First-principles data

Compound & Symmetry & Functional & VRH shear modulus G [GPa] & Young's modulus (Voigt–Reuss–Hill average) [GPa] & Hill-averaged Poisson ratio \\
\hline
LaYSiO5 & Pc & SevenNet-0 (machine-learned potential) & 37.64 & 99.24 & 0.318 \\